Computed values

formula	system	theory	remark	surface binding energy of the adsorbate, E_b (negative if bound) [eV]	ΔE_ads relative to the clean surface (positive = weaker adsorption) [eV]
MoOCl4 adsorbed on Mo(321) with an Al precoverage of 5.4 nm⁻²	slab cell with a surface area of 1.11 nm²	optB88-vdW//rev-vdW-DF2	the same calculation in rev-vdW-DF2 missed its lab check on clean surfaces; an adsorbed state may be short-lived; it may split as it lands	-5.19	1.60